r²SCAN+rVV10 gives CrWCu8 [P2/m] (remark: doubtful: the cell and its end members may not have kept one structure) an energy of mixing from WCu4 and CrCu4 in the R-3m structure of -13.45 meV/atom.